DFT results

Q: What does PBEsol give for tetragonal Sr2Fe2OS2Cl2 in I4/mmm?
A: The bulk elastic modulus is 66 GPa.

Q: What does MACE-MPA-0 (machine-learned potential) give for MgRu2Al3 in P4/mmm?
A: The bulk elastic modulus is 130 GPa.

Task: estimate the MACE-MPA-0 (machine-learned potential) result for orthorhombic LaZr3 in Cmmm.
Answer: bulk elastic modulus 72 GPa

Task: estimate the PBEsol result for hexagonal Hf4AlAsN2 in P-6m2.
Answer: bulk elastic modulus 172 GPa

Q: What does PET-MAD-S 1.6+D3(BJ) (machine-learned potential) give for monoclinic ordered SnS0.5Se1.5 in C2/m?
A: The bulk elastic modulus is 34 GPa.

Q: What does PBEsol give for rhombohedral ordered AlP0.5As0.5 in R-3m?
A: The bulk elastic modulus is 98 GPa.

Task: estimate the r2SCAN result for Hf3TiO8 in P-43m.
Answer: bulk elastic modulus 247 GPa

Q: What does PBEsol give for cubic ZrAuIn in F-43m?
A: The bulk elastic modulus is 121 GPa.

Task: estimate the rigid-ion Morse (force field) result for rhombohedral ZnSiO3 in R3c.
Answer: bulk elastic modulus 190 GPa
Experimentally, ZnSiO3 (ilmenite) has a bulk modulus of 216 GPa (K' assumed 4, static compression XRD).

Task: estimate the PBEsol result for rhombohedral InGa2Te2 in R3m.
Answer: bulk elastic modulus 42 GPa

Task: estimate the PET-OMat-S (machine-learned potential) result for trigonal TiSiC2 in P3m1.
Answer: bulk elastic modulus 178 GPa

Task: estimate the PBEsol result for HfNb2 in Cmmm.
Answer: bulk elastic modulus 146 GPa

Q: What does PBEsol give for tetragonal NiAgCu2 in P4mm?
A: The bulk elastic modulus is 164 GPa.

Task: estimate the PBEsol result for tetragonal TiIrCo2 in P4/mmm.
Answer: bulk elastic modulus 268 GPa

Q: What does PBEsol give for tetragonal Ga4CO4 in I-4?
A: The bulk elastic modulus is 106 GPa.

Q: What does MACE-MPA-0 (machine-learned potential) give for tetragonal MoRuNi2 in I-4m2?
A: The bulk elastic modulus is 242 GPa.

Task: estimate the r2SCAN result for orthorhombic ordered In0.5Ga0.5P0.5As0.5 in P2221.
Answer: bulk elastic modulus 70 GPa

Task: estimate the PET-MAD-S 1.6 (machine-learned potential) result for orthorhombic Mo2RhCu in Pmmm.
Answer: bulk elastic modulus 231 GPa

Task: estimate the PBEsol result for tetragonal Ba2PtSe in P4/mmm.
Answer: bulk elastic modulus 41 GPa

Q: What does PBEsol give for rhombohedral ordered BaSr0.5Ca0.5BiBr in R3m?
A: The bulk elastic modulus is 28 GPa.

Q: What does rVV10 give for trigonal ZrWSe2Te2 in P3m1?
A: The bulk elastic modulus is 36 GPa.

Task: estimate the r2SCAN result for trigonal InSiCN in P3m1.
Answer: bulk elastic modulus 175 GPa

Task: estimate the SevenNet-0 (machine-learned potential) result for triclinic ordered Cs0.25K0.75HO in P1.
Answer: bulk elastic modulus 23 GPa

Task: estimate the PET-OMat-S+D3(BJ) (machine-learned potential) result for orthorhombic ordered Cs0.5Rb0.5PbI3 in Pmn21.
Answer: bulk elastic modulus 14 GPa